Simulation summary

Sr2Ir4ZnSn3 [P-4m2], neutral strontium vacancy, 30-atom cell, from the pure elements by HSE06 (remark: doubtful: it includes the strain energy of another functional's geometry) → formation energy 3.76 eV
La12Y3Sc [P4/mmm], neutral scandium-on-yttrium antisite (site 1 of 2), 32-atom cell, from the pure elements by PBEsol → formation energy 0.09 eV